Simulation summary

C₂₂H₁₈N₂O₂S₄ in P2₁/c
functional: HSE06+D3(BJ)
theoretical smallest valence-to-conduction band gap at the same k-point: 2.153 eV

ordered MgS₀.₂₅Se₀.₅Te₀.₂₅ in C222, -1.6% axial strain in the [001] direction
functional: GGA-PBEsol
energy relative to the unstrained structure: 0.464 meV per atom
σ (uniaxial, tension positive): -0.330 GPa

HgCdSeTe in P3m1, +2.4% uniaxial strain along [1-100], other dimensions held
functional: r²SCAN
energy relative to the unstrained structure: 3.182 meV per atom
σ (uniaxial, tension positive): 1.448 GPa

Mn₅Ni in Amm2, +1% axial strain in the [010] direction
functional: GGA-PBEsol
volume per atom: 10.4 Å3/atom

WSb₂ in I4/mcm
functional: PET-OMAD-S (machine-learned potential)
volume per atom: 20.5 Å3/atom

Sc4N2Se3 in C2/m
functional: BEEF-vdW
enthalpy of formation: -1.73 eV per atom

PtNi₂ in P3̄m1, lattice parameters set to CoNi₂ values
functional: GGA-PBEsol
average nearest-neighbor distance: 2.357 angstrom
average distance from the Pt site to its 12 nearest neighbors: 2.484 angstrom

Al2Ti2O7 in C2/c, at 12 GPa
functional: r²SCAN
hole effective mass mh* harmonically averaged over directions: 2.438 mₑ

La2CoSiGe in Cm
functional: GGA-PBEsol
volume per atom: 21.8 Å3/atom

ordered Na₀.₅Li₀.₅NbTe₂ in P3̄m1
functional: GGA-PBEsol
conduction-band effective mass: 0.46 mₑ

Ba₂Au₂STeF₂ in P4mm
functional: HSE
theoretical smallest valence-to-conduction band gap at the same k-point: 1.443 eV

Pt₇Cu in Fm3̄m
functional: N12-SX
density of states within about 0.2 eV of the Fermi energy: 0.686 states/eV per atom

ordered Sc₀.₂₅In₀.₂₅Al₀.₅N in Cmmm, under 3 GPa
functional: GGA-PBEsol
volume per atom: 10.2 Å3/atom

Ga2B3NAs4 in R3m
functional: GGA-PBEsol
volume per atom: 15.5 Å3/atom

Co₄PdCu in Cm
functional: MACE-MPA-0 (machine-learned potential)
bulk elastic modulus: 182 GPa

LaPtAlGe in Cmcm, +1% uniaxial strain along [010]
functional: MACE-MPA-0 (machine-learned potential)
volume per atom: 21.4 Å3/atom